Calculated properties

Cr2Ru [Fd-3m], at 4.5 GPa by DFT-LDA => volume 11.5 Å³ per atom
tetragonal LiAgAlInS4 [I-4, tetragonal] by r2SCAN meta-GGA => volume 22.0 Å³ per atom